[transition-state theory on optB88-vdW//r2SCAN+rVV10] a-HfO2 with a surface OH coverage of 6.7 per nm², reaction O-H* + InMe3 → O-InMe2* + CH4 (InMe3 = trimethylindium) at a full inhibitor layer of (dimethylamino)trimethylsilane (bound by SiMe3(NMe2) + H* → SiC3H9* + C2H7N; 2.5 per nm²), less one molecule per cell,, at a gas pressure of 10 Pa, in a 1.19 nm² simulation cell (remark: not checked against measurements; one patch of a glass that a learned potential made; with estimated vibrations): log10(net TOF / s⁻¹) at 150 °C, without competing reactions = 2.0, log10(net TOF / s⁻¹) at 250 °C, without competing reactions = 1.1, log10(net TOF / s⁻¹) at 350 °C, without competing reactions = 0.5